Computed values

LAK run on Sn3WO8 (Immm, #71) (remark: doubtful: it includes the strain energy of another functional's geometry) finished: energy of mixing ΔE_mix (reference states: SnO2 and WO2, both in space group P42/mnm) = 73.63 meV per atom